crystal; space group; system; functional; result; experimental value
Chevrel-phase SmMo₆S₈; -; (112̄0) facet; r2SCAN; "ΔE_H* (r2SCAN) 0.01 eV; r²SCAN adsorption energy of CH₃ 1.03 eV; r2SCAN adsorption energy of H relative to that of CH₃ -1.02 eV"; -
GeVO(PO4); P-1; -; HSE06 (on a learned potential's structures, which DFT didn't relax again where its forces were small, with any size correction from that potential's own relaxations, and in HSE06's lattice); HSE06 migration barrier of interstitial Cu along the lowest-energy path 0.886 eV; -
orthorhombic Sc₃GeSe₂; Immm; -; r2SCAN; bulk modulus B0 84 GPa; -
monoclinic Pt₅B₂; C2/c; -; r2SCAN, from the Fermi surface; mean plasma energy ħω_p 5.03 eV; -
tetragonal InAlSb₂; P4̄m2; -; r2SCAN+rVV10; formation energy per atom -0.21 eV/atom; -
rhombohedral TaBSe; R3̄m; -; r2SCAN+D4; "D_calc 9.88 g/cm³; energy relative to competing phases -32 meV per atom; D(EF) 0.16 per eV per atom"; -
ferroelectric LiTaO3; R3c; -; r2SCAN+rVV10; "D_calc 7.53 g/cm³; atomization energy per atom 6.68 eV/atom"; density = 7.45 g/cm³ (3m, single crystal)
monoclinic Ca₄Al₂Si₂O₁₁; C2; -; r2SCAN+rVV10; "shear modulus of elasticity 92 GPa; Young's modulus 230 GPa"; -
orthorhombic Ti₃Mo₃B₄; Amm2; (010) facet; r2SCAN; work function 3.83 eV; -
orthorhombic MgGa₂GeN₄; Pmn2₁; -; r2SCAN; "Wulff-averaged surface energy 1.99 J/m²; dominant facet family's share of the equilibrium crystal shape (ECS) area 36 %; flatness of the Wulff construction 1.06"; -
rhombohedral Ca₃SnTe₄; R3̄m; -; HSE06; calculated lowest direct bandgap 1.93 eV; -
orthorhombic KAuHg₃; Cmcm; -; r2SCAN; formation energy per atom -0.22 eV/atom; -